Calculated properties

r2SCAN run on Ti₂AuGa (P4/mmm, #123) finished: largest spin moment within a sphere = 0.73 μB
r2SCAN run on ScTi3Co2 (Pmc21) finished: largest spin moment within a sphere = 0.79 μB, mean spin splitting in the top 1 eV of filled states = 0.024 eV, mean spin splitting in the bottom 1 eV of empty states = 0.019 eV, largest spin polarisation of a current = 6 %
r2SCAN run on Sr₂GaRuO₆ (C2/m, #12) finished: largest spin moment within a sphere = 1.53 μB
r²SCAN+U+rVV10 run on Mn₂TiO₆ (C2/m, #12) finished: largest spin moment within a sphere = 2.69 μB